When Cr2Ru5Rh5 in P4mm (P4mm order with 62% unlike pairs) is calculated with rVV10, the density of states within about 0.4 eV of the Fermi energy is 1.159 states/eV per atom.
We ran PBEsol+DMFT on Al3Co4Ag in P3m1 and found that its computed band gap is 0.0 eV.
When U2Ni3Al in P63/mmc is calculated with OFR2 (remark: doubtful: it includes the strain energy of another functional's geometry), the heat of formation is -0.3 eV/atom.
When Hf6Co4Cu5Au in Amm2 (at 12 GPa) is calculated with OFR2, the density of states within about 0.4 eV of the Fermi energy is 0.693 states/eV per atom.
We ran DFT-PBEsol on Mn6GaGe in P-6m2 and found that its magnetic moment is 0.9 μB per atom.
When cadmium selenide (CdSe) in P63/mmc (started as NiAs type) is calculated with r2SCAN+D3(BJ), the Hill-averaged shear modulus GH is 15.85 GPa, the modulus of elasticity (Hill average) is 44.34 GPa, the C11 is 99.74 GPa, the C12 is 61.74 GPa and the C13 is 52.91 GPa. As measured, CdSe (P63mc) has a shear modulus of 15.3 GPa and a Young's modulus of 50 GPa.
We ran GAM on SrMnSn in P4/nmm (at 2 GPa) and found that its magnetic moment is 0.0 μB per atom.
We ran SevenNet-0 (machine-learned potential) on Pb4SnSTe2Se2 in C2/m and found that its heat of formation is -0.5 eV/atom.